crystal	symmetry	case	method	work function [eV]
Sc2ZnPb	P4/mmm	(110) surface, 9.8 Å film	GGA-PBEsol	4.0
KFe2As2	I4/mmm	(101) surface, 7.2 Å film	GGA-PBEsol	4.0
TaSnTe4	P2/m, monoclinic	two-dimensional crystal, N = 2 layers	r²SCAN	5.2
Li2RhGa	F-43m	(110) surface, 8.4 Å film	GGA-PBE	3.6